monoclinic barium strontium hafnium selenide (Ba3SrHf2Se8) (C2, monoclinic); PBEsol; shear modulus (Hill average) 11.19 GPa; Young's modulus (Hill average) 29.61 GPa; highest zone-centre vibration of the computed cell 245.3 cm⁻¹; Poisson's ratio (Hill average) 0.323; longitudinal speed of sound in a polycrystal 2.799 km/s; transverse speed of sound in a polycrystal 1.431 km/s
monoclinic barium silver gold antimonide (Ba2AgAuSb2) (Pc, monoclinic), under uniaxial strain of +1% in the [100] direction; SevenNet-0 (machine-learned potential); volume 32.8 Å³/atom
tetragonal intermetallic CaAlIn5 (P4/mmm, tetragonal); r²SCAN; volume 25.5 Å³/atom
Ba5P4 (Cmce), +1.5% biaxial strain in the (001) plane; r²SCAN (remark: without LO-TO splitting); highest zone-center phonon 364 cm-1
monoclinic AgZrPO5 (C2/c, monoclinic); r²SCAN (remark: doubtful); hole mass (harmonic mean over directions) 6.580 m_e
Fr2Na3Cl5 (C2/m); PBEsol; lowest optical phonon at the zone centre (negative if imaginary) 37.36 cm⁻¹
cubic intermetallic SrCaAgBi (F-43m, cubic); PBEsol; shear modulus (Hill average) 21.87 GPa; Young's modulus (Hill average) 55.15 GPa; elastic constant C11 69.79 GPa; elastic constant C12 22.75 GPa; elastic constant C44 20.83 GPa; Poisson's ratio (Hill average) 0.261
Pt (Fm-3m), +2.25% biaxial strain in the (111) plane; optB86b-vdW; resistivity times mean free path, ρλ (in the basal plane) 4.074 10⁻¹⁶ Ω m²; resistivity times mean free path, ρλ (along c) 3.159 10⁻¹⁶ Ω m²; energy relative to the unstrained cell 13.47 meV/atom; mean in-plane stress, positive in tension 6.240 GPa